DFT results

## CrFeIr<sub>6</sub> (space group No. 51), 2 + 2 superlattice
DFT (PBEsol) results
remark: not the ground state; doubtful
magnetocrystalline anisotropy (positive for an easy axis): 0.223 meV/atom
magnetocrystalline anisotropy per volume (positive for an easy axis): 2.652 MJ/m³

## FeIr<sub>2</sub>Co (space group No. 123)
DFT (PBEsol) results
remark: doubtful
magnetocrystalline anisotropy (positive for an easy axis): -0.652 meV/atom
magnetocrystalline anisotropy per volume (positive for an easy axis): -8.474 MJ/m³